First-principles data

compound  space group  case  functional  remark  result
Ag<sub>3</sub>CuIn  Pnma  -  DFT (LDA)  doubtful: it includes the strain energy of another functional's geometry  formation energy from the elements 0.00 eV per atom
HgZn<sub>2</sub>S<sub>3</sub>  R3  neutral zinc-on-mercury antisite (site 1 of 2), cell size N<sub>atoms</sub> = 24  DFT (r2SCAN)  -  average outward breathing displacement of the defect's nearest neighbours -0.174 Å; largest displacement magnitude among host-lattice atoms 0.238 Å
NaLuPo<sub>2</sub>  R-3m  -  PBEsol+D3  -  average electron effective mass 0.41 m_0
Ca2AuO2Br  R-3m  (11-20) surface, 3.8 Å film  DFT (r2SCAN)  -  surface energy per unit area 0.69 J/m²